Calculated properties

When CeMnNi4 (F-43m) is calculated with r2SCAN meta-GGA, the n(Ni 3d) per atom summed over filled states is 8.8 and the band center ε_3d − EF of occupied Ni states is -2.02 eV.
When NaCd2OsO6 (P2_1/c) is calculated with r2SCAN meta-GGA, the n(Cd 4d) per atom summed over filled states is 9.9, the centroid of the occupied Cd 4d PDOS (E_VBM = 0) is -7.58 eV, the n(Os 5d) per atom summed over filled states is 4.8, the centroid of the occupied Os 5d PDOS (E_VBM = 0) is -6.04 eV, the n(O 2p) per atom summed over filled states is 5.0 and the centroid of the occupied O 2p PDOS (E_VBM = 0) is -3.44 eV.
We ran r2SCAN meta-GGA on La2Ru (P4_2/mnm) and found that its n(La 5d) per atom summed over filled states is 2.0, its band center ε_5d − EF of occupied La states is -1.72 eV, its n(La 4f) per atom summed over filled states is 0.2, its band center ε_4f − EF of occupied La states is -1.68 eV, its n(Ru 4d) per atom summed over filled states is 7.5 and its band center ε_4d − EF of occupied Ru states is -1.97 eV.
We ran r2SCAN meta-GGA on YbFe6Ga6 (Immm) and found that its n(Ga 4s) per atom summed over filled states is 1.1, its band center ε_4s − EF of occupied Ga states is -6.57 eV, its n(Ga 4p) per atom summed over filled states is 2.3 and its band center ε_4p − EF of occupied Ga states is -3.46 eV.
We ran r2SCAN meta-GGA on CuAu2Sn4 (C2/m) and found that its n(Cu 3d) per atom summed over filled states is 9.7, its band center ε_3d − EF of occupied Cu states is -3.25 eV, its n(Au 5d) per atom summed over filled states is 9.6, its band center ε_5d − EF of occupied Au states is -5.43 eV, its n(Sn 5s) per atom summed over filled states is 1.7 and its band center ε_5s − EF of occupied Sn states is -7.11 eV.
We ran r2SCAN meta-GGA on Ba2Pt4GaGe3 (P-4m2) and found that its n(Ba 5p) per atom summed over filled states is 6.0, its band center ε_5p − EF of occupied Ba states is -13.18 eV, its n(Pt 5d) per atom summed over filled states is 9.1, its band center ε_5d − EF of occupied Pt states is -3.44 eV, its n(Ga 4s) per atom summed over filled states is 1.4 and its band center ε_4s − EF of occupied Ga states is -6.27 eV.
When Sc8FeAl2 (C2/m) is calculated with r2SCAN meta-GGA, the n(Sc 3d) per atom summed over filled states is 1.9, the band center ε_3d − EF of occupied Sc states is -1.13 eV, the n(Fe 3d) per atom summed over filled states is 7.0, the band center ε_3d − EF of occupied Fe states is -1.51 eV, the n(Al 3p) per atom summed over filled states is 2.8 and the band center ε_3p − EF of occupied Al states is -1.97 eV.
When LaY5Mg6 (Cmmm) is calculated with r2SCAN meta-GGA, the n(La 5d) per atom summed over filled states is 3.0, the band center ε_5d − EF of occupied La states is -1.11 eV, the n(La 4f) per atom summed over filled states is 0.1, the band center ε_4f − EF of occupied La states is -0.56 eV, the n(Y 4d) per atom summed over filled states is 2.4 and the band center ε_4d − EF of occupied Y states is -1.04 eV.
When LaVSn3 (P6_3/mmc) is calculated with r2SCAN meta-GGA, the n(Sn 5s) per atom summed over filled states is 1.4, the band center ε_5s − EF of occupied Sn states is -7.59 eV, the n(Sn 5p) per atom summed over filled states is 2.7 and the band center ε_5p − EF of occupied Sn states is -2.74 eV.
When Sr2Ca3LaTe6 (C2/m) is calculated with r²SCAN+rVV10, the n(La 5d) per atom summed over filled states is 2.1, the n(La 4f) per atom summed over filled states is 0.2, the band center ε_4f − EF of occupied La states is -2.92 eV, the n(Te 5s) per atom summed over filled states is 1.8, the band center ε_5s − EF of occupied Te states is -12.12 eV and the n(Te 5p) per atom summed over filled states is 5.2.
We ran r2SCAN meta-GGA on LiRa2IO6 (Fm-3m) and found that its n(I 5p) per atom summed over filled states is 1.4, its centroid of the occupied I 5p PDOS (E_VBM = 0) is -5.57 eV, its n(O 2p) per atom summed over filled states is 5.2 and its centroid of the occupied O 2p PDOS (E_VBM = 0) is -1.81 eV.
When Ba3Pd4Bi2Sb2 (P-3m1) is calculated with r²SCAN+rVV10, the n(Bi 6p) per atom summed over filled states is 3.6, the band center ε_6p − EF of occupied Bi states is -2.83 eV, the n(Sb 5s) per atom summed over filled states is 1.7, the band center ε_5s − EF of occupied Sb states is -9.01 eV, the n(Sb 5p) per atom summed over filled states is 4.2 and the band center ε_5p − EF of occupied Sb states is -2.09 eV.
We ran r2SCAN meta-GGA on SrCoPdAl5 (Imm2) and found that its n(Co 3d) per atom summed over filled states is 8.1, its band center ε_3d − EF of occupied Co states is -1.53 eV, its n(Pd 4d) per atom summed over filled states is 9.3, its band center ε_4d − EF of occupied Pd states is -4.29 eV, its n(Al 3p) per atom summed over filled states is 2.3 and its band center ε_3p − EF of occupied Al states is -3.13 eV.
When Na2AsS2 (C2/m) is calculated with r2SCAN meta-GGA, the n(As 4s) per atom summed over filled states is 1.7, the band center ε_4s − EF of occupied As states is -11.91 eV, the n(As 4p) per atom summed over filled states is 3.0, the n(S 3p) per atom summed over filled states is 4.9 and the band center ε_3p − EF of occupied S states is -3.62 eV.
When ZrOSe (P4/nmm) is calculated with r2SCAN meta-GGA, the n(Zr 4d) per atom summed over filled states is 2.0, the centroid of the occupied Zr 4d PDOS (E_VBM = 0) is -4.07 eV, the n(O 2p) per atom summed over filled states is 4.9, the centroid of the occupied O 2p PDOS (E_VBM = 0) is -4.96 eV, the n(Se 4p) per atom summed over filled states is 4.5 and the centroid of the occupied Se 4p PDOS (E_VBM = 0) is -2.85 eV.
When C12H13NO5 (P-1) is calculated with r²SCAN+rVV10, the n(N 2p) per atom summed over filled states is 3.5 and the centroid of the occupied N 2p PDOS (E_VBM = 0) is -7.01 eV.
We ran r2SCAN meta-GGA on strontium scandate (C2/c) and found that its n(Sc 3d) per atom summed over filled states is 1.2, its centroid of the occupied Sc 3d PDOS (E_VBM = 0) is -2.18 eV, its n(O 2p) per atom summed over filled states is 5.1 and its centroid of the occupied O 2p PDOS (E_VBM = 0) is -1.63 eV.
We ran r2SCAN meta-GGA on YBC (C2/m) and found that its n(Y 4d) per atom summed over filled states is 1.8, its n(B 2p) per atom summed over filled states is 2.4, its n(C 2p) per atom summed over filled states is 3.3 and its band center ε_2p − EF of occupied C states is -3.47 eV.
We ran r2SCAN meta-GGA on γ-calcium orthogermanate and found that its n(Ge 4s) per atom summed over filled states is 0.5, its centroid of the occupied Ge 4s PDOS (E_VBM = 0) is -5.86 eV, its n(Ge 4p) per atom summed over filled states is 1.0, its centroid of the occupied Ge 4p PDOS (E_VBM = 0) is -3.04 eV, its n(O 2p) per atom summed over filled states is 5.2 and its centroid of the occupied O 2p PDOS (E_VBM = 0) is -1.41 eV.
When BaFePuO6 (P-31c) is calculated with r²SCAN+U, the n(Pu 5f) per atom summed over filled states is 4.7, the centroid of the occupied Pu 5f PDOS (E_VBM = 0) is -2.17 eV, the n(O 2p) per atom summed over filled states is 4.7 and the centroid of the occupied O 2p PDOS (E_VBM = 0) is -2.44 eV.
We ran r2SCAN meta-GGA on Cu7PSe6 (Pna21) and found that its n(Cu 3d) per atom summed over filled states is 9.8, its centroid of the occupied Cu 3d PDOS (E_VBM = 0) is -2.11 eV, its n(P 3p) per atom summed over filled states is 3.0, its n(Se 4p) per atom summed over filled states is 4.7 and its centroid of the occupied Se 4p PDOS (E_VBM = 0) is -4.07 eV.
When Ga(NO2)(NO3)4 (C2) is calculated with r²SCAN+rVV10, the n(Ga 4s) per atom summed over filled states is 0.6, the centroid of the occupied Ga 4s PDOS (E_VBM = 0) is -7.74 eV, the n(Ga 4p) per atom summed over filled states is 0.9, the centroid of the occupied Ga 4p PDOS (E_VBM = 0) is -6.63 eV, the n(N 2p) per atom summed over filled states is 1.9 and the centroid of the occupied N 2p PDOS (E_VBM = 0) is -8.40 eV.
We ran r2SCAN meta-GGA on ScPd4Ga2Al (R-3m) and found that its n(Ga 4p) per atom summed over filled states is 2.3, its band center ε_4p − EF of occupied Ga states is -3.61 eV, its n(Al 3p) per atom summed over filled states is 2.1 and its band center ε_3p − EF of occupied Al states is -4.36 eV.
We ran r²SCAN+rVV10 on Na2PbNp3S8 (R3m) and found that its n(S 3p) per atom summed over filled states is 4.6 and its centroid of the occupied S 3p PDOS (E_VBM = 0) is -2.17 eV.
We ran r2SCAN meta-GGA on Ba2GeSi3 (Fmmm) and found that its n(Ba 5p) per atom summed over filled states is 6.0, its band center ε_5p − EF of occupied Ba states is -13.69 eV, its n(Ge 4s) per atom summed over filled states is 1.5, its band center ε_4s − EF of occupied Ge states is -8.67 eV, its n(Ge 4p) per atom summed over filled states is 3.2 and its band center ε_4p − EF of occupied Ge states is -3.10 eV.
We ran r²SCAN+U on Sr11LaFe6Mo6O36 (P1) and found that its n(La 5d) per atom summed over filled states is 1.1, its centroid of the occupied La 5d PDOS (E_VBM = 0) is -4.24 eV, its n(La 4f) per atom summed over filled states is 0.2, its centroid of the occupied La 4f PDOS (E_VBM = 0) is -3.32 eV, its n(Fe 3d) per atom summed over filled states is 5.7 and its centroid of the occupied Fe 3d PDOS (E_VBM = 0) is -6.76 eV.
When RbAgYBr5 (C2/c) is calculated with r²SCAN+rVV10, the n(Rb 4p) per atom summed over filled states is 6.0, the centroid of the occupied Rb 4p PDOS (E_VBM = 0) is -9.68 eV, the n(Ag 4d) per atom summed over filled states is 9.9, the centroid of the occupied Ag 4d PDOS (E_VBM = 0) is -1.90 eV, the n(Y 4d) per atom summed over filled states is 1.7 and the n(Br 4p) per atom summed over filled states is 5.5.
We ran r²SCAN+rVV10 on Ba2BiTaS6 (C2/m) and found that its n(Ba 5p) per atom summed over filled states is 6.0, its centroid of the occupied Ba 5p PDOS (E_VBM = 0) is -12.20 eV, its n(Bi 6s) per atom summed over filled states is 1.9, its centroid of the occupied Bi 6s PDOS (E_VBM = 0) is -9.97 eV, its n(Bi 6p) per atom summed over filled states is 2.1 and its n(Ta 5d) per atom summed over filled states is 3.5.
We ran r²SCAN+rVV10 on CaBi2 (Cmcm) and found that its n(Bi 6s) per atom summed over filled states is 1.9, its band center ε_6s − EF of occupied Bi states is -10.91 eV, its n(Bi 6p) per atom summed over filled states is 3.7 and its band center ε_6p − EF of occupied Bi states is -2.55 eV.
We ran r2SCAN meta-GGA on Ho9CSb5O4 (P4/n) and found that its n(Ho 5d) per atom summed over filled states is 1.7, its band center ε_5d − EF of occupied Ho states is -3.45 eV, its n(C 2p) per atom summed over filled states is 3.3, its band center ε_2p − EF of occupied C states is -1.59 eV, its n(Sb 5s) per atom summed over filled states is 1.5 and its band center ε_5s − EF of occupied Sb states is -9.22 eV.
We ran r2SCAN meta-GGA on CaRhAsO6 (P-31c) and found that its n(Rh 4d) per atom summed over filled states is 6.7, its band center ε_4d − EF of occupied Rh states is -4.17 eV, its n(As 4s) per atom summed over filled states is 0.7, its band center ε_4s − EF of occupied As states is -9.83 eV, its n(As 4p) per atom summed over filled states is 1.1 and its band center ε_4p − EF of occupied As states is -6.21 eV.
We ran r²SCAN+rVV10 on Rb2Cr2SnSe6 (C2/m) and found that its n(Sn 5p) per atom summed over filled states is 2.0, its n(Se 4p) per atom summed over filled states is 4.7 and its centroid of the occupied Se 4p PDOS (E_VBM = 0) is -2.20 eV.